formula  symmetry  case  functional  remark  conduction-band effective mass [m0]
Li<sub>7</sub>TaO<sub>6</sub>  R3, no. 146  +0.5% (0001) biaxial strain  DFT (PBE)  doubtful  2.54
Sn<sub>2</sub>PtS<sub>5</sub>Se  Cm, no. 8  +1% (100) biaxial strain  PBE+D3(BJ)  doubtful: the result may have an error that comes from the set-up or the analysis  1.05